First-principles data

Compound; Symmetry; Case; Method; Remark; Result; experiment
K2TaVO6; Fm-3m; -; r2SCAN meta-GGA; -; formation energy -2.61 eV per atom; -
fcc Ti; -; -; r2SCAN meta-GGA; doubtful: it includes the strain energy of another functional's geometry; energy relative to the bcc structure -71.61 meV/atom; -
MnFeGe2; P2_1; +1.6% [100] uniaxial strain; DFT (PBE); -; "longest distance from Mn to its first shell of neighbours 2.928 Å; mean transverse strain -0.384 %"; -
La2PbSnS6; P2_1/c; -1.2% [100] uniaxial strain; PET-OMat-S (machine-learned potential); -; volume 25.7 Å³ per atom; -
Zr2TlC MAX phase; -; -3% equibiaxial strain in (11-20); PET-OMAD-S (machine-learned potential); -; "energy relative to the unstrained cell 26.55 meV/atom; mean in-plane stress, positive in tension -8.136 GPa"; -
Tl2Na3Ag3Se4; Cm; lattice fixed to that of K2Na3Ag3Se4; HSE06@PBE; -; theoretical smallest direct gap 1.707 eV; -
HfZr4O10; R-3m; -; DFT (PBE); -; electron effective mass 0.89 electron masses; -
InAu2Sb3; P3m1; -; DFT (PBE); -; "density 7.593 g/cm³; mean distance to the nearest neighbour 2.720 Å; lattice constant a 4.543 Å; lattice constant c 10.69 Å; mean distance from the Au site to its 4 nearest neighbours 2.704 Å"; -
Ge2Sb2Se2Te3; Cm; -; DFT (PBE); doubtful: it includes the strain energy of another functional's geometry; formation energy -0.10 eV per atom; -
zinc-blende AlP; F-43m; +3% biaxial strain in the (111) plane, other dimensions held; GW (G0W0 from PBE); -; theoretical smallest direct gap 3.405 eV; unstrained AlP (zincblende, F-43m): smallest direct gap = 3.62 eV (300 K, excitonic gap, photoluminescence)
IrRuNiAl3; P3m1; -; DFT (PBEsol); -; resistivity times mean free path, ρλ (along c) 13.89 10⁻¹⁶ Ω m²; -
NaLiZnS2; I-4m2; -; DFT (PBEsol); -; "lowest optical phonon at the zone centre (negative if imaginary) 44.53 cm⁻¹; mean electronic relative permittivity 4.868; long-wavelength refractive index (mean over directions) 2.206; birefringence (extraordinary less ordinary index) -0.117"; -
TiTa2Nb3N6; P3m1; -; rev-vdW-DF2; -; density of states within about 0.4 eV of the Fermi level 0.304 states/eV per atom; -
RhPd; P4/mmm; -2.4% uniaxial strain along [110]; rVV10; -; "density of states within about 0.2 eV of the Fermi level 1.810 states/eV per atom; mean Fermi velocity 3.460 10⁵ m/s"; -
TaVO4; P-42_1m; ferromagnetic; DFT (PBE); -; "density of states within about 0.4 eV of the Fermi level 0.324 states/eV per atom; spin polarisation near the Fermi level 96.48 %; largest spin moment on one atom 1.696 μB"; -
Li2TaAsO6; R-3; lattice fixed to that of Li2TaNbO6; DFT (PBEsol); -; hole mass (harmonic mean over directions) 5.349 m_e; -
Ba3Ti2SnO9; Amm2; -; SevenNet-l3i5 (machine-learned potential); -; lowest optical phonon at the zone centre (negative if imaginary) -261.8 cm⁻¹; -
TiPtNi2Si4; Pm; lattice fixed to that of ZrPtNi2Si4; DFT (PBEsol); -; density of states within about 0.2 eV of the Fermi level 0.471 states/eV per atom; -
cubic CdS; F-43m; -1.5% [001] uniaxial strain; DFT (PBEsol); -; "density 4.847 g/cm³; mean distance to the nearest neighbour 2.524 Å; shortest distance from Cd to its first shell of neighbours 2.524 Å; longest distance from Cd to its first shell of neighbours 2.524 Å; mean transverse strain 0.642 %"; unstrained CdS (cubic, F-43m): density = 4.82 g/cm³
TlCu7O4; C2/m; -; PBE+D3(BJ); -; theoretical band gap 0.49 eV; -
HgZnSSe; R3m; +2% equibiaxial strain in (0001); Stillinger-Weber (force field); without LO-TO splitting; highest zone-center phonon 413 cm⁻¹; -
GeZrO3; Pm-3m; -; SevenNet-0 (machine-learned potential); -; formation energy -1.97 eV per atom; -
Cu3PO4F3; R3; -; DFT (PBE); -; formation energy -1.32 eV per atom; -
CaHfMoO6; P312; -; DFT (PBEsol); -; formation energy -2.85 eV per atom; -